Computed values

crystal, symmetry, system, functional, result
Tl3NbSe4, I-43m, "Ti substituting for Nb, 1 in 4", PET-OMat-S (machine-learned potential), substitution energy E_sub -0.4 eV
NiHg2CdPb2, R-3m, "(11-20) surface, 4.6 Å film", DFT (PBE), calculated energy gap 0.0 eV